Simulation summary

According to r²SCAN with spin–orbit coupling, n-type carriers in CaGeHfO$_5$ [C2/c, no. 15] has a Seebeck coefficient at 600 K (doping 1e+18 per cm³) of -483 μV/K, a Seebeck coefficient at 600 K (doping 1e+19 per cm³) of -288 μV/K and a Seebeck coefficient at 600 K (doping 1e+20 per cm³) of -117 μV/K.
According to HSE06 with spin–orbit coupling, p-type carriers in AlInO$_4$Zn [Cmcm, no. 63] has a Seebeck coefficient at 900 K (doping 1e+18 per cm³) of 778 μV/K, a Seebeck coefficient at 900 K (doping 1e+19 per cm³) of 580 μV/K, a Seebeck coefficient at 900 K (doping 1e+20 per cm³) of 383 μV/K and a Seebeck coefficient at 900 K (doping 1e+21 per cm³) of 198 μV/K.
At the r²SCAN+U level, ScV(PO4)2 [C2/m] shows a vibrational free energy (50 K) of 93 meV/atom, a vibrational free energy (100 K) of 93 meV/atom, a vibrational free energy (200 K) of 87 meV/atom, a vibrational free energy (298 K) of 75 meV/atom, a vibrational free energy (600 K) of 8 meV/atom and a vibrational free energy (1000 K) of -131 meV/atom.
At the r²SCAN+U and HSE06 level, BaFe$_4$LuO$_7$ [P2$_1$, no. 4] shows an elastic constant (C46) of -2.8 GPa.
At the r²SCAN with spin–orbit coupling level, p-type carriers in AlN [F$\bar{4}$3m, no. 216] shows a Seebeck coefficient at 600 K (doping 1e+18 per cm³) of 818 μV/K, a Seebeck coefficient at 600 K (doping 1e+19 per cm³) of 620 μV/K, a Seebeck coefficient at 600 K (doping 1e+20 per cm³) of 422 μV/K and a Seebeck coefficient at 600 K (doping 1e+21 per cm³) of 228 μV/K.
According to DFT (r2SCAN), Bi$_3$Sc$_4$Te [Cmmm, no. 65] has a plasma energy of 3.2 eV, a root mean square Fermi speed of 0.57 ×10⁶ m/s, a states of both spins at Fermi level of 0.33 per eV per atom, an electron phonon coupling lambda of 0.18, a transport electron phonon coupling of 0.23 and a phonon energy below which half of the transport coupling lies of 20 meV.
According to DFT (r2SCAN), PRhTe [P2$_1$3, no. 198] (at 300 K) has a frequency below which heat is carried (50%) of 68 cm-1 and a frequency below which heat is carried (90%) of 125 cm-1.
According to r²SCAN with spin–orbit coupling, Au$_2$F$_6$Pt [P2$_1$/c, no. 14] (remark: The undoped crystal's own electrons and holes change the coefficient by 10 μV/K or more up to 10¹⁹ per cm³ at 600 K and up to 10²⁰ at 900 K, and the second set's often at heavier doping and lower temperature too. Those values hang on the gap, and on giving electrons and holes the same relaxation time. r2SCAN usually makes a gap too narrow. HSE06 gives these bands a gap of 1.52 eV) has a undoped conductivity over relaxation time (best conducting, 300 K) of 5.1e-05 ×10¹⁸ per Ω m s, a undoped conductivity over relaxation time (best conducting, 600 K) of 0.071 ×10¹⁸ per Ω m s, a undoped conductivity over relaxation time (best conducting, 900 K) of 0.97 ×10¹⁸ per Ω m s, a undoped conductivity over relaxation time (second, 300 K) of 1.7e-05 ×10¹⁸ per Ω m s, a undoped conductivity over relaxation time (second, 600 K) of 0.018 ×10¹⁸ per Ω m s and a undoped conductivity over relaxation time (second, 900 K) of 0.21 ×10¹⁸ per Ω m s.
At the DFT (r2SCAN) level, AgCdCuS$_4$Si [I$\bar{4}$, no. 82] (at 300 K) shows a lattice thermal conductivity (a) of 1.8 W/(m K), a lattice thermal conductivity (b) of 1.8 W/(m K) and a lattice thermal conductivity (c) of 1.3 W/(m K).
According to r²SCAN+U, Ge$_2$MnO$_6$Sr [C2/c, no. 15] (at 300 K) has a median free path (heat carriers) of 32 nm, a median speed (heat carriers) of 2.9 km/s and a median lifetime (heat carriers) of 11 ps.
According to DFT (r2SCAN), B$_2$O$_{25}$S$_6$Zn$_4$ [P$\bar{3}$, no. 147] has a rms displacement along one axis at 298 K (Zn) of 0.092 Å, a rms displacement along one axis at 298 K (B) of 0.078 Å, a rms displacement along one axis at 298 K (S) of 0.077 Å and a rms displacement along one axis at 298 K (O) of 0.108 Å.
At the DFT (r2SCAN) level, FO$_2$SbSr [P2$_1$/m, no. 11] (at 300 K) shows a median speed (heat carriers along the worst direction) of 1.3 km/s and a median lifetime (heat carriers along the worst direction) of 13 ps.